Calculated properties

formula; space group; case; expt.; theory; result
tetragonal In₂SiSe; I-42d; -; -; derived from HSE06, and from the study of doping limits (r²SCAN+rVV10, against HSE06's band edges); energy difference between the n-type and p-type doping limits 0.86 eV
SmRuGe; P4/nmm; (001) surface; -; RPA, on RPBE's structures; RPA adsorption energy of H 0.10 eV
tetragonal Bi₈Ni₃Y₄; P-42m; -; -; r²SCAN+rVV10; calculated band gap 0.00 eV
triclinic W₂FeYO₈; P-1; -; -; r²SCAN+U; net magnetization 0.00 μ_B/atom
monoclinic Sc₆TeSe₅; C2/m; -; -; r²SCAN; bulk modulus 81 GPa
triclinic Ga₁₅ScAg₁₆Se₂₄S₈; P1; -; -; HSE; V/N 24.4 Å3/atom
monoclinic germanium arsenide; C2/m; -; -; vdW-DF-cx; net magnetization 0.00 μ_B/atom
orthorhombic sodium tantalum oxide; Pnma; -; band gap = 4.0 eV (perovskite, approximate); HSE; calculated band gap 4.17 eV